{"compound": "Ni2CuSb", "space_group": "Fm-3m", "system": "(110) surface plane, 10.4-Å-thick slab", "method": "PBEsol", "work function [eV]": 4.71}
{"compound": "Ti3Sn2N5", "space_group": "C2/m", "system": "(100) surface, 15.0 Å film", "method": "r2SCAN", "work function [eV]": 3.85}
{"compound": "V7Co6", "system": "film with its surfaces parallel to the (10-11) planes, t ≈ 8 Å, outermost Co atoms replaced with Ni", "method": "r2SCAN", "remark": "doubtful: the cells may differ in a second way, such as a distortion that only some of them made, so their differences needn't come from the stated change", "work function [eV]": 4.20}
{"compound": "BaAu2GaAl", "space_group": "I-4m2", "system": "(100) surface plane, 8.9-Å-thick slab", "method": "SG4", "work function [eV]": 3.30}
{"compound": "LaTaGe", "space_group": "P4/nmm", "system": "(100) surface plane, 8.1-Å-thick slab", "method": "HSEsol", "work function [eV]": 3.32}
{"compound": "Hf4GaSnN2", "space_group": "P-6m2", "system": "(11-20) surface plane, 8.0-Å-thick slab", "method": "HSE06", "work function [eV]": 3.44}
{"compound": "TiTcCoSn", "space_group": "F-43m", "system": "(110) surface plane, 4.3-Å-thick slab", "method": "AM05", "work function [eV]": 3.94}
{"compound": "MgGa5", "space_group": "C2/m", "system": "(110) surface plane, 11.0-Å-thick slab", "method": "BEEF-vdW", "work function [eV]": 4.35}
{"compound": "Y2Sc2AlN5", "space_group": "C2/m", "system": "(100) surface plane, 4.7-Å-thick slab", "method": "HSE12s", "work function [eV]": 3.33}
{"compound": "Fe5Ir", "space_group": "P4/mmm", "system": "(101) surface, 8.0 Å film", "method": "optB88-vdW", "work function [eV]": 3.92}
{"compound": "Ru6Al5P", "space_group": "Immm", "system": "(001) surface plane, 12.5-Å-thick slab", "method": "PBEsol", "work function [eV]": 4.82}
{"compound": "Mg8PdAu2", "space_group": "Immm", "system": "(001) surface plane, 18.7-Å-thick slab", "method": "r2SCAN+SOC", "work function [eV]": 3.87}
{"compound": "Bi5SbS3Te6", "system": "neutral Bi on the S site (site 2 of 3) in a sheet, supercell size: 30 atoms", "method": "r2SCAN", "remark": "doubtful", "work function [eV]": 5.32}
{"compound": "Sr2LaF8", "space_group": "Immm", "system": "(001) surface plane, 12.1-Å-thick slab", "method": "r2SCAN", "work function [eV]": 6.64}
{"compound": "Co2Pd2Ni", "space_group": "I4mm", "system": "(110) surface, 5.5 Å film", "method": "HSE06", "work function [eV]": 4.55}
{"compound": "WCoNi2", "space_group": "I4/mmm", "system": "(100) surface plane, 3.5-Å-thick slab", "method": "r2SCAN", "remark": "doubtful: the cells may be in different spin or electronic states, so their differences needn't come from the stated change", "work function [eV]": 4.84}
{"compound": "NbW8", "space_group": "I4/mmm", "system": "(100) surface plane, 19.0-Å-thick slab", "method": "r2SCAN+SOC", "work function [eV]": 4.38}
{"compound": "WCo2Ni", "system": "film with its surfaces parallel to the (100) planes, ~9 Å slab cut parallel to {110} of the tetragonal parent structure, with Ir occupying the outermost Co sites", "method": "HSE06", "work function [eV]": 5.04}
{"compound": "ScNi", "system": "film with its surfaces parallel to the (110) planes, t ≈ 9 Å, outermost Ni atoms replaced with Cu", "method": "r2SCAN", "work function [eV]": 3.51}
{"compound": "Zr3Pt2PdZn3", "space_group": "P-62m", "system": "(10-10) surface plane, 18.6-Å-thick slab", "method": "SOGGA", "work function [eV]": 4.00}
{"compound": "TaTi2Sn2Se10", "space_group": "C2/m", "system": "two-dimensional structure, 2-layer-thick film", "method": "HSE06+D3(BJ)", "work function [eV]": 5.42}
{"compound": "Sc2AuAl3", "space_group": "P63/mmc", "system": "(10-10) surface, 9.3 Å film", "method": "PBEsol", "work function [eV]": 3.62}
{"compound": "barium hexaboride (BaB6)", "space_group": "Pm-3m", "system": "(110) surface plane, 6.0-Å-thick slab", "experiment": "BaB6 (Pm-3m): work function = 3.45 eV (Richardson work function, thermionic emission)", "method": "vdW-DF3-opt1", "remark": "doubtful", "work function [eV]": 4.63}
{"compound": "ThCd2", "space_group": "P6/mmm", "system": "(11-20) surface plane, 5.0-Å-thick slab", "method": "r2SCAN+D3(BJ)-ATM", "work function [eV]": 3.90}
{"compound": "InBiO4", "space_group": "Cmmm", "system": "(100) surface plane, 10.2-Å-thick slab", "method": "r2SCAN+D3(BJ)-ATM", "work function [eV]": 7.42}
{"compound": "TiPt2Cu", "space_group": "I4/mmm", "system": "(100) surface plane, 7.8-Å-thick slab", "method": "r2SCAN", "work function [eV]": 4.86}
{"compound": "ScRhPtSn", "space_group": "I-4m2", "system": "(100) surface plane, 6.3-Å-thick slab", "method": "LDA", "work function [eV]": 4.23}
{"compound": "Cu4MnSe4", "space_group": "I-42m", "system": "(001) surface plane, 22.2-Å-thick slab", "method": "optPBE-vdW", "work function [eV]": 4.68}
{"compound": "VCr", "system": "film with its surfaces parallel to the (010) planes, film thickness ~10 Å, {110}-oriented with respect to the parent cubic axes", "method": "r2SCAN", "work function [eV]": 4.99}
{"compound": "Sc3RhCu2", "system": "film with its surfaces parallel to the (10-10) planes, ~8 Å slab cut parallel to {211} of the cubic parent structure, with Au occupying the outermost Cu sites", "method": "HISS+SOC", "work function [eV]": 3.59}
{"compound": "Ti2HfMoC4", "space_group": "C2/m", "system": "(010) surface plane, 6.2-Å-thick slab", "method": "HSE06", "work function [eV]": 3.91}
{"compound": "Sc2NiIn2Sn4", "space_group": "Cmmm", "system": "(100) surface plane, 8.5-Å-thick slab", "method": "HISS", "work function [eV]": 4.30}